ZrSeTe (space group P3m1, trigonal), biaxial ε∥ = -1.2%, (0001) plane by r2SCAN+rVV10 → average DOS within approximately ±0.2 eV of the Fermi level 0.208 states/eV per atom, E(ε) − E(0) 2.370 meV atom⁻¹, average in-plane stress (tensile positive) -1.210 GPa
C6H6N2O2Te (space group P-1) by r2SCAN+D3(BJ) → mass per unit volume 2.277 g/cm³, avg. NN distance rNN 1.184 Å, a 4.889 Å, unit-cell parameter b 6.168 Å, lattice constant c 13.08 Å, ⟨dNN⟩ (Te site, 2-fold coordination) 2.054 Å